formula	case	functional	remark	result
free-standing (-111) slab of monoclinic (P21/c) Hf0.5Zr0.5O2 with 5 cation layers	Hf and Zr planes interleaved one by one, at the film's relaxed in-plane lattice constants, as-cut reference areas, both faces bare	LDA on r²SCAN+rVV10 geometries	not checked against measurements	surface energy (mean of both faces) 1.26 J/m²; energy relative to the bulk monoclinic (P21/c) phase 345.2 meV per cation; magnitude of the difference between its faces' vacuum levels 0.02 eV
t-ZrO2 (100) slab in vacuum (P42/nmc, 8 cation layers)	planes indexed using lattice constants 3.6, 3.6, 5.2 Å, after adsorption of 1 HCl on each face of the 37 Å² cell	one-shot HSE06 on r²SCAN+rVV10 orbitals and geometries	not checked against measurements	surface energy (mean of both faces, relative to the crystal and free HCl at 0 K) 0.46 J/m²; energy relative to the bulk monoclinic (P21/c) phase and free HCl at 0 K 230.2 meV per cation; energy of the crystal that it was cut from relative to the bulk monoclinic (P21/c) phase 96.6 meV per cation
t-HfO2 (100) slab in vacuum (P42/nmc, 8 cation layers)	indexed with a = 3.6 Å, b = 3.6 Å, c = 5.2 Å, 1 × (3 O → 2 N) per face per 37 Å² cell	r²SCAN on r²SCAN+rVV10 geometries	not checked against measurements; it may have no barrier to the lower form; only metastable	surface energy (mean of both faces, relative to the crystal and free NH3 and H2O at 0 K) 3.59 J/m²; energy relative to the bulk monoclinic (P21/c) phase and free NH3 and H2O at 0 K 1177.6 meV per cation; magnitude of the difference between its faces' vacuum levels 0.00 eV